Calculations on gaseous NbCp(CO)4 (partial pressure 10 Pa in 100 Pa of N2) with unimolecular rate theory on ωB97M-V//PBE0-D3(BJ) (remark: this method missed its lab check on main-group rates; the fastest channel needs a change of spin, so may be far slower; unsure, as CCSD(T) disagrees; a ground state's spin is unsure) yield an upper-limit log10 k_tot (k_tot in s⁻¹), single-step unimolecular dissociation, all channels, 100 °C of -3.3, an upper-limit log10 k_tot (k_tot in s⁻¹), single-step unimolecular dissociation, all channels, 200 °C of 1.4, an upper-limit log10 k_tot (k_tot in s⁻¹), single-step unimolecular dissociation, all channels, 300 °C of 4.4 and a T at which k_uni,max = 0.01 s⁻¹ (upper bound, all one-step unimolecular decomposition channels) of 125 °C.